First-principles data

Calculations on an Au-on-Rh substitution in TaNbMoRh intermetallic (F-43m, #216) (1 of 8 replaced) with r2SCAN+D3(BJ) yield a substitution energy of 1.4 eV.
With HSE06 hybrid DFT, we obtain for a Mg-on-Ag substitution in lanthanum silver antimonide La$_{5}$Ag$_{2}$Sb (I4/mcm, #140) (1 of 8 replaced) a substitution energy of 0.5 eV.
Calculations on a Gd-on-La substitution in La$_{3}$Pt$_{2}$CuIn$_{3}$ intermetallic (P31m, #157) (1 of 9 replaced) with r2SCAN meta-GGA yield a substitution energy of 0.1 eV.
With DFT (PBEsol), we obtain for Be substituting for Mg in MgB4 (Pnma) (1 in 8) a substitution energy of 1.5 eV.
With PBEsol+D3, we obtain for an Ag-on-Bi substitution in Bi$_{2}$S$_{3}$O$_{12}$ (C2/c, #15) (1 of 4 replaced) (remark: doubtful: it includes the strain energy of another functional's geometry) a substitution energy of 4.9 eV.
With PET-OMat-S (machine-learned potential), we obtain for Ru substituting for Ir (13-fold site) in Ti2Ir6B (P4/mmm) (1 in 24) a substitution energy of 0.3 eV.
Calculations on an Al-on-Si substitution (next to 1 C) in Si$_{6}$CGe$_{5}$ (C222, #21) (1 of 12 replaced) with optB88-vdW (remark: doubtful: it includes the strain energy of another functional's geometry) yield a substitution energy of -0.3 eV.
Calculations on an Au-on-Pt substitution (site 2 of 2) in magnesium scandium platinum silicide MgScPt$_{4}$Si$_{2}$ (Amm2, #38) (1 of 12 replaced) with PET-MAD-S 1.6 (machine-learned potential) yield a substitution energy of 1.0 eV.
Calculations on Na substituting for Zn in wurtzite ZnO (P63mc) (1 in 18) with r2SCAN meta-GGA yield a substitution energy of 1.6 eV.
Calculations on a Zn-on-Pd substitution (site 1 of 3) in Pd$_{4}$Ni$_{2}$Ge$_{2}$Si (Amm2, #38) (1 of 16 replaced) with r2SCAN meta-GGA yield a substitution energy of 0.9 eV.
With DFT (PBEsol), we obtain for Zr substituting for Nb (site 1 of 3) in Nb3V2C2N3 (P3m1) (1 in 12) a substitution energy of 0.5 eV.
With optPBE-vdW, we obtain for Sb substituting for Bi (site 2 of 2) in Ge2Bi2Te5 (R3m) (1 in 8) a substitution energy of 0.2 eV.
Calculations on an In-on-Zn substitution in cubic zinc nitride (1 of 24 replaced) with vdW-DF-cx (remark: doubtful: it includes the strain energy of another functional's geometry) yield a substitution energy of 1.2 eV.
Calculations on a Cu-on-Ge substitution (site 1 of 2) in IrPd$_{3}$Ge$_{2}$Si$_{2}$ (Pm, #6) (1 of 8 replaced) with HSE06 hybrid DFT (remark: doubtful: it includes the strain energy of another functional's geometry) yield a substitution energy of 0.9 eV.
Calculations on Mg substituting for Ti (12-fold site) in Ti5Se4 (I4/m) (1 in 15) with r2SCAN meta-GGA yield a substitution energy of 1.3 eV.
With SevenNet-l3i5 (machine-learned potential), we obtain for a P-on-As substitution in cesium strontium cadmium arsenide Cs$_{2}$SrCdAs$_{2}$ (P-4m2, #115) (1 of 16 replaced) (remark: doubtful: it relaxed to a cell whose proportions differ from the given one's by over 8%) a substitution energy of 0.3 eV.